low-density amorphous InGaZnO4 (mass density 5.24 g/cm³) containing an H_i defect, S1 (168-atom structural model) by DD-PBE0 + transition-state theory with r2SCAN prefactors (remark: a learned potential made the glass; the activation energy is too high, to judge by measurements) => log10 D (cm²/s) at 100 °C, q = +1 -17.0, log10 D (cm²/s) at 200 °C, q = +1 -13.6, log10 D (cm²/s) at 300 °C, q = +1 -11.3, log10 D (cm²/s) at 400 °C, q = +1 -9.8